Task: estimate the r²SCAN result for Ga_Si substitutional defect in the Si core of a pure-edge Lomer dislocation in SiC (F-43m) (Burgers vector 1/2⟨110⟩, line along ⟨110⟩, glide plane (001), core structure: 5/7 ring, one defect per 12.3 Å of line) (remark: not checked against measurements; the crystal between the cell's cores is strongly sheared).
Answer: charge transition level ε(0/-1) in the bulk, relative to the VBM 0.17 eV